Calculated properties

K2YScTe4 (space group P2/m, #10) was studied in PBEsol+D3(BJ)-ATM, where its heat of formation equals -1.33 eV per atom.
Ag3CuPd2Sn2 (space group Amm2) was studied in HSEsol, where its density of states within about 0.2 eV of the Fermi energy equals 0.304 states/eV per atom.
Cu3AsSe4 (space group I-42m) (+0.8% uniaxial strain along [001]) was studied in PBEsol, where its density of states within about 0.2 eV of the Fermi energy equals 0.337 states/eV per atom, its E_strain equals 0.172 meV per atom and its uniaxial stress (tension positive) equals 0.342 GPa.
Within r2SCAN, Hf3TaPd2Sb6 (space group Fmm2) is found to have a heat of formation of -0.43 eV per atom.
LuTl2InCl6 (space group R3, #146) (fixed ScTl2InCl6 cell) was studied in HSE06, where its computed band gap Eg equals 4.21 eV.
Within PBEsol, Rb2AuF (space group R-3m, #166) (remark: without LO-TO splitting) is found to have a highest phonon wavenumber at q = 0 (without LO–TO splitting) of 165 1/cm.
Ni2VSi3 (space group P-4m2, #115) was studied in HSE06, where its density of states within about 0.4 eV of the Fermi energy equals 0.410 states/eV per atom and its ω_max(Γ) of the simulation cell equals 398.0 1/cm.
Within PET-OMAD-S (machine-learned potential), Zr2PtPdGa2 (space group P-6m2, #187) is found to have a C44 of 40.46 GPa, a Poisson's ratio from the Hill-averaged bulk and shear moduli of 0.338, a longitudinal acoustic velocity (polycrystalline average) of 4.347 km s⁻¹, a speed of sound (shear waves, polycrystal) of 2.153 km s⁻¹ and a θD from elastic constants of 281.5 K.
In3Sb2 (space group P-3m1, #164) was studied in r2SCAN, where its density of states within about 0.2 eV of the Fermi energy equals 0.334 states/eV per atom.
Within vdW-DF-C09, BaHfS3 (space group R-3c) is found to have a conduction-band effective mass of 0.29 m_e.
Within r2SCAN, YIn2GaN4 (space group P3m1, #156) is found to have a crystal density of 6.074 g cm⁻³, a mean distance to the closest neighbouring atom of 2.097 Å, an a-axis lattice constant of 3.517 Å, a lattice parameter c of 11.34 Å and an average distance from the Y site to its 4 nearest neighbors of 2.212 Å.
Within PBEsol, SrCaAuSb (space group F-43m, #216) (-0.75% [100] uniaxial strain) (remark: without LO-TO splitting) is found to have a highest phonon wavenumber at q = 0 (without LO–TO splitting) of 156 1/cm.
Within PBEsol, BaSr2O3 (space group P-3m1, #164) is found to have a conduction-band effective mass of 0.53 m_e.
antiperovskite Sr3NSb (space group Pm-3m, #221) was studied in LDA, where its average volume per atom equals 26.1 Å3/atom.
ordered Zr2Si0.25Ge0.75 (space group P422, #89) was studied in TM, where its average volume per atom equals 19.6 Å3/atom.
Within r2SCAN, AlInSi2O7 (space group C2, #5) is found to have an average volume per atom of 10.7 Å3/atom.
Within r2SCAN, CaPdAu (space group Imma, #74) is found to have an average volume per atom of 19.9 Å3/atom.
Within AM05, inverse Heusler Fe2CoSi (space group F-43m, #216) is found to have a heat of formation of -0.45 eV per atom.
Within r2SCAN, PtAg2Cu3 (space group P2/m, #10) is found to have a crystal density of 11.87 g cm⁻³, a mean distance to the closest neighbouring atom of 2.577 Å, an a-axis lattice constant of 4.475 Å, a cell length b of 2.810 Å, a lattice parameter c of 6.760 Å and a cell angle beta (conventional cell) of 98.17 °.
Within vdW-DF2, SrCu3Si2 (space group P6/mmm) (on the lattice of SrPt3Si2) is found to have a density of states within about 0.2 eV of the Fermi energy of 0.521 states/eV per atom.
BaMg (space group Pm-3m, #221) was studied in PET-OMAD-S (machine-learned potential) (remark: without LO-TO splitting), where its highest phonon wavenumber at q = 0 (without LO–TO splitting) equals 154 1/cm.
Within PET-MAD-S 1.6 (machine-learned potential), Li2ZnGeS4 (space group I-42m) is found to have an isotropic shear modulus μ (Hill approximation) of 23.08 GPa, a VRH Young's modulus of 59.62 GPa, a C11 of 71.58 GPa, a C12 of 47.38 GPa, a C13 of 33.25 GPa and a C33 of 62.88 GPa.
Within AM05, LiRuBr4 (space group I-4, #82) is found to have a heat of formation of -0.40 eV per atom.
In the lab, MgPtSb (F-43m) shows a = 6.263 Å (filled zincblende type). Within r2SCAN, half-Heusler MgPtSb (space group F-43m) is found to have an a-axis lattice constant of 6.293 Å, a crystal density of 9.093 g cm⁻³, a mean distance to the closest neighbouring atom of 2.725 Å and a mean Pt–neighbor distance (8 nearest neighbors) of 2.725 Å.
TiMoN2 (space group P312, #149) was studied in LDA, where its density of states within about 0.4 eV of the Fermi energy equals 0.348 states/eV per atom.
Within HISS, chalcopyrite BeSiN2 (space group I-42d) is found to have a computed band gap Eg of 5.66 eV.
NaAgFeBr4 (space group P2/m) was studied in WC, where its magnetic moment equals 0.57 μB/atom.
NaLuO2 (space group P6_3/mmc, #194) was studied in PET-OMAD-S (machine-learned potential), where its average volume per atom equals 12.9 Å3/atom.
Within PBEsol, Li2TiF6 (space group P-31m, #162) is found to have a C33 of 131.2 GPa, a C44 of 45.87 GPa, a Poisson's ratio from the Hill-averaged bulk and shear moduli of 0.236, a longitudinal acoustic velocity (polycrystalline average) of 6.080 km s⁻¹, a speed of sound (shear waves, polycrystal) of 3.576 km s⁻¹ and a θD from elastic constants of 545.3 K.
InGaBP3 (space group Cm, #8) was studied in r²SCAN+rVV10, where its computed band gap Eg equals 0.72 eV.
Within r²SCAN+rVV10, ZnPbGeO4 (space group Pmc2_1, #26) is found to have a heat of formation of -1.13 eV per atom.
AsPTe3 (space group Cm) was studied in rVV10, where its bulk modulus equals 29 GPa.